Crystal & System & Method & Remark & Result \\
\hline
pristine aluminum (111) substrate & Cl atom (in BCl2; bonded to B, and to Al of the surface) of the adsorbed product of the step BCl3 → BCl2* + Cl*, coverage 0.91 per nm² & RPBE ΔSCF on r2SCAN+rVV10 geometries & not checked against measurements; the product may have lower forms & Cl 2p3/2 binding energy shift relative to Cl bonded to B in gas-phase BCl$_{3}$ (work function of the adsorbate-free surface added) -3.37 eV \\
hydroxylated monoclinic HfO2(-111), with 2.3 terminal OH, 2.3 bridging OH and 2.3 H2O per nm² & recoil ejection of OH from the surface, kick along the outward normal to the group OH as a whole, which has 1 O-Hf bond to the surface and whose O lies 0.56 Å below the highest atom, 1.31 nm² cell at 0 K, one trajectory after a recoil of 8.088 eV & r2SCAN molecular dynamics & the fragment may still share charge with the slab where its flight was stopped & magnetic moment summed over the atomic spheres of the OH at 5.74 fs 0.00 Bohr magnetons; magnetic moment summed over the atomic spheres of the OH at 11.95 fs 0.00 Bohr magnetons; magnetic moment summed over the atomic spheres of the OH at 17.64 fs 0.00 Bohr magnetons; magnetic moment summed over the atomic spheres of the OH at 25 fs 0.00 Bohr magnetons; magnetic moment summed over the atomic spheres of the OH at 32.88 fs 0.00 Bohr magnetons; magnetic moment summed over the atomic spheres of the OH at 41.33 fs 0.00 Bohr magnetons \\
amorphous In-Ga-Zn oxide (In:Ga:Zn = 5:1:3) & In atom (bonded to 5 O and 1 H; to 5 O without the defect; 2.07 Å from the defect) at an O vacancy holding one H (charge -1; as H on metal; the missing O was bonded to 3 In and 1 Zn; nearest metals In at 1.6 Å, In at 2.0 Å, Zn at 2.1 Å, In at 2.7 Å and In at 3.4 Å) & r²SCAN & not checked against measurements; a learned potential made the glass; it may ionize in a larger cell; metals trap two of the electrons, and in HSE06 such forms are almost never as stable as charge +1; without the cell's charged background, about 0.2 eV higher per unit of positive charge; with the core hole its sign may differ & In 1s binding energy shift in the initial-state approximation, relative to the In mean in the pristine film -0.46 eV; initial-state indium 1s core-electron binding energy minus that of the same atom without the defect -0.27 eV \\
β-Ga$_{2}$O$_{3}$ (010) surface without adsorbates & Cl atom (in Cl2HSi; bonded to Si) of reacted SiHCl3 (split into Cl2HSi (on Ga and O) and Cl (on Ga)), coverage 0.73 per nm² & r2SCAN+rVV10 & the surface is metastable, as it has a lower form; other products may be lower & length of the Cl–Si bond 2.03 Å; height along the surface normal, measured from the adsorbate-free slab's topmost heavy atom 2.3 Å \\